The point defect La_Ca in BaCaMg (C2/m, No. 12) (1 of 12 replaced) was studied in DFT-PBEsol, where its density of states within about 0.4 eV of the Fermi energy equals 1.264 states/eV per atom.
Cu₂LaSb₂Sr (P3̄m1, No. 164) was studied in DFT-PBEsol, where its density of states within about 0.4 eV of the Fermi energy equals 0.389 states/eV per atom.
Within DFT (r2SCAN), Pd substituting for Rh in LiRhGa2 (Fm-3m) (1 in 8) is found to have a density of states within about 0.4 eV of the Fermi energy of 0.350 states/eV per atom.
Within DFT (r2SCAN), Cd substituting for Ga in Y3NiIn2Ga3 (P31m) (1 in 9) is found to have a density of states within about 0.4 eV of the Fermi energy of 0.357 states/eV per atom.
The point defect Al_Pt (q = 0) (9-fold site) in Al₆BaPt₄ (P6̄m2, No. 187) (supercell of 33 atoms) was studied in DFT-PBEsol, where its density of states within about 0.4 eV of the Fermi energy equals 0.337 states/eV per atom.
The point defect Cr_Nb in CNb₂ (Pbcn, No. 60) (1 of 16 replaced) was studied in r2SCAN+SOC, where its density of states within about 0.4 eV of the Fermi energy equals 0.454 states/eV per atom.
The point defect Va_C (q = 0) (next to 1 Hf and 5 Ta) in C₄HfTa₃ (I4/mmm, No. 139) (supercell of 32 atoms) was studied in DFT (r2SCAN), where its density of states within about 0.4 eV of the Fermi energy equals 0.293 states/eV per atom.
Within DFT (r2SCAN), Ba2Ti6O13 (C2/m) is found to have a density of states within about 0.4 eV of the Fermi energy of 0.313 states/eV per atom.